Crystal & Space group & Case & Method & Vacuum work function [eV] \\
\hline
orthorhombic Ni$_{5}$Ge (nickel germanide) & Cmme & (110)-oriented surface, 6.0 Å thick film & r²SCAN & 4.9 \\
monoclinic Hf$_{2}$PtGe$_{2}$ (hafnium platinum germanide) & C2/m & (010)-oriented surface, 8.1 Å thick film & r²SCAN+SOC & 4.5 \\
WIr3 & Pmmn & (001) surface, 9.6 Å film & r²SCAN+SOC & 5.3 \\
(10$\bar{1}$0) hexagonal La-Ga-Sn compound La$_{6}$GaSn$_{2}$ surface & P$\bar{6}$2m & 14.1 Å thick film & HSE06 & 2.5 \\